With B3LYP+SOC, we obtain for C8H14O6Te2 (P-1) a calculated minimum direct energy gap of 5.496 eV.
Calculations on Y6IrO12 (R-3) (+1.5% uniaxial strain along [0001]) with optPBE-vdW yield a maximum local spin moment of 1.566 Bohr magnetons.
With TM, we obtain for La2O6PtZn (R-3) a calculated bandgap energy of 1.95 eV.
With PET-OMAD-S (machine-learned potential), we obtain for Al5GeIr4 (Cmmm) a ΔEf of -0.59 eV atom⁻¹.
Calculations on Pt2S6V (R-3) (ferromagnetic) with r2SCAN+rVV10 yield a mean atomic volume of 18.4 Å3/atom.
With vdW-DF3-opt2, we obtain for NbRu6Ti5 (Immm) (remark: doubtful: it includes the strain energy of another functional's geometry) a ΔEf of -0.68 eV atom⁻¹.
Calculations on CGd2N2O2 (P-3m1) (+1.6% (0001) biaxial strain) with DFT-HSE06 yield a net spin moment of 2.00 μB/atom.
Calculations on Al3MoTi4 (P4/mmm) (keeping the Ti4MoRu3 lattice) with DFT-r2SCAN yield an avg. NN distance rNN of 2.666 Å and an average Al-site bond length (8 nearest neighbors) of 2.700 Å.
Calculations on AlFe3Ge2 (P6/mmm) with rMS-RPBEl yield a density of electronic states g(E) within roughly 0.2 eV on either side of the Fermi level of 0.432 states/eV per atom, a spin polarisation in the vicinity of the Fermi level of -51.11 % and a maximum local spin moment of 1.649 Bohr magnetons.
With MACE-MPA-0 (machine-learned potential), we obtain for B2Fe5Pd (Immm) (remark: without LO-TO splitting) a highest-frequency Γ mode without LO–TO splitting of 485 1/cm.
Calculations on SrGe2Te3 (P-3m1) with r2SCAN+rVV10 yield a calculated minimum direct energy gap of 1.216 eV.
With M06-SX, we obtain for cesium hexafluoroaluminate (I4/m) a calculated bandgap energy of 8.87 eV.
With HSE06+D3(BJ), we obtain for C5H4Cl2OS2 (C2/c) a mean atomic volume of 14.3 Å3/atom.
Calculations on SrNiO2 (Cmcm) with DFT-r2SCAN yield a ΔEf of -1.90 eV atom⁻¹.
With DFT-PBEsol, we obtain for Cr2Al (P-3m1) (spins 120° spiral) a mean atomic volume of 12.0 Å3/atom.
Calculations on Rb3TaTe4 (I-43m) with DFT-PBEsol yield a direction-averaged hole mass mh (harmonic mean) of 0.775 m0, an elastic constant C11 of 27.11 GPa, an elastic constant C12 of 4.66 GPa and an elastic constant C44 of -3.03 GPa.